Calculated properties

When the NbOI2-type TiOCl2 monolayer (high-symmetry nonpolar form, relaxed lattice) is calculated with r²SCAN (remark: not checked against measurements), the energy relative to the polar form is 134.94 meV per 8-atom cell.